{"compound": "TiGeSe", "space_group": "P4/nmm", "method": "r2SCAN meta-GGA", "magnetization M [μB/atom]": 0.0}
{"compound": "As1 Pd1 Se1", "space_group": "Pca2_1", "method": "r2SCAN meta-GGA", "magnetization M [μB/atom]": 0.0}